Au2Ag2In (C2/c) | HSE | ΔE$_{f}$: -0.14 eV atom⁻¹
SnZn5S3TeSe2 (Cm) | r²SCAN | ΔE$_{f}$: -0.65 eV atom⁻¹
tetragonal Sc$_{2}$PtCu$_{2}$ (I4/mmm) | PET-MAD-S 1.6 (machine-learned potential) | ΔE$_{f}$: -0.70 eV atom⁻¹
trigonal NiAu$_{2}$CuIn$_{2}$ (P3m1) | PET-OMat-S (machine-learned potential) | ΔE$_{f}$: -0.04 eV atom⁻¹
monoclinic Pt$_{4}$CoNiCu$_{8}$ (P2/m) | r²SCAN (remark: doubtful: it includes the strain energy of another functional's geometry) | ΔE$_{f}$: -0.05 eV atom⁻¹
monoclinic Sc$_{4}$AsSb$_{2}$Bi (P2/m) | HSE (remark: doubtful: it includes the strain energy of another functional's geometry) | ΔE$_{f}$: -1.14 eV atom⁻¹
K2O (R-3m) | r²SCAN+D3(BJ) | ΔE$_{f}$: -1.19 eV atom⁻¹ [expt.: K2O (cubic, Fm-3m): formation enthalpy = -363.2 kJ/mol (298.15 K)]
hexagonal ZrGe$_{2}$ (P6$_{2}$22) | MS1 | ΔE$_{f}$: -0.60 eV atom⁻¹
monoclinic TlAsP$_{2}$O$_{6}$ (P2$_{1}$) | GGA-PBEsol | ΔE$_{f}$: -1.63 eV atom⁻¹
Pd2AuSn (Pmmm) | LDA (remark: doubtful: it includes the strain energy of another functional's geometry) | ΔE$_{f}$: -0.35 eV atom⁻¹
Ga2Al2BSb5 (R3m) | HSE (remark: doubtful: it includes the strain energy of another functional's geometry) | ΔE$_{f}$: -0.03 eV atom⁻¹
cubic VGa$_{4}$ (Im$\bar{3}$m) | r²SCAN | ΔE$_{f}$: -0.10 eV atom⁻¹
orthorhombic TiSe$_{3}$ (Cmcm) | r²SCAN+rVV10 (remark: doubtful: it includes the strain energy of another functional's geometry) | ΔE$_{f}$: -0.96 eV atom⁻¹
monoclinic Pb$_{4}$BiSbBr$_{2}$ (P2/m) | GGA-PBEsol | ΔE$_{f}$: -0.36 eV atom⁻¹
triclinic C$_{2}$H$_{7}$ClN$_{4}$O$_{4}$S (P$\bar{1}$) | MACE-MPA-0+D3(BJ) (machine-learned potential) | ΔE$_{f}$: -0.42 eV atom⁻¹
monoclinic Ba$_{2}$BiNbO$_{6}$ (C2/m) | WC | ΔE$_{f}$: -2.66 eV atom⁻¹
WGe2 (I4/mmm) | RPA@r²SCAN | ΔE$_{f}$: 0.06 eV atom⁻¹
In3Al4AsP6 (R3m) | GAM (remark: doubtful: it includes the strain energy of another functional's geometry) | ΔE$_{f}$: 0.02 eV atom⁻¹
tetragonal Ta$_{8}$Pt (I4/mmm) | SCAN+rVV10 (remark: doubtful: it includes the strain energy of another functional's geometry) | ΔE$_{f}$: -0.23 eV atom⁻¹
rhombohedral HfZn$_{3}$Ga$_{3}$ (R$\bar{3}$m) | HSE | ΔE$_{f}$: -0.21 eV atom⁻¹
cubic Mg$_{3}$HgS$_{4}$ (P$\bar{4}$3m) | HSE | ΔE$_{f}$: -1.21 eV atom⁻¹
orthorhombic Sr$_{2}$LuInTe$_{4}$ (Imma), C2/m atomic arrangement with 46% mixed pairs | GGA-PBEsol | ΔE$_{f}$: -1.22 eV atom⁻¹
tetragonal Mo$_{2}$FePt$_{9}$ (P4/mmm) | HSE | ΔE$_{f}$: -0.31 eV atom⁻¹
La3Zn2Hg4 (C2/m) | GGA-PBEsol | ΔE$_{f}$: -0.52 eV atom⁻¹
rhombohedral BSc$_{3}$Al$_{3}$Sb$_{7}$ (R3m) | GGA-PBEsol | ΔE$_{f}$: -0.04 eV atom⁻¹
monoclinic C$_{18}$H$_{8}$N$_{4}$S$_{2}$ (C2/m) | rVV10 | ΔE$_{f}$: 0.04 eV atom⁻¹
rhombohedral InGa$_{6}$Sb$_{7}$ (R3) | LDA (remark: doubtful: it includes the strain energy of another functional's geometry) | ΔE$_{f}$: -0.12 eV atom⁻¹
orthorhombic GeP (Cmc2$_{1}$) | SevenNet-0+D3(BJ) (machine-learned potential) (remark: doubtful: it relaxed to a cell whose proportions differ from the given one's by over 8%) | ΔE$_{f}$: -0.01 eV atom⁻¹ [expt.: GeP (C2/m): formation enthalpy = -21 kJ/mol (298.15 K)]
tetragonal YMnNiGe$_{2}$ (I$\bar{4}$m2) | GAM (remark: doubtful) | ΔE$_{f}$: -0.38 eV atom⁻¹
rhombohedral MgHg$_{2}$Zn$_{2}$Te$_{5}$ (R3m), R3m atomic arrangement with 21% mixed pairs | PET-OMat-S (machine-learned potential) | ΔE$_{f}$: -0.41 eV atom⁻¹
Fe3Al4 (I4/mmm) | AM05 (remark: doubtful: it includes the strain energy of another functional's geometry) | ΔE$_{f}$: -0.28 eV atom⁻¹
hexagonal Zr$_{4}$C$_{2}$TeSe (P$\bar{6}$m2) | HSE | ΔE$_{f}$: -1.25 eV atom⁻¹